| Crystal | Space group | Method | ΔEf [eV per atom] |
|---|---|---|---|
| In5AlAs6 | Cm | r2SCAN meta-GGA | -0.42 |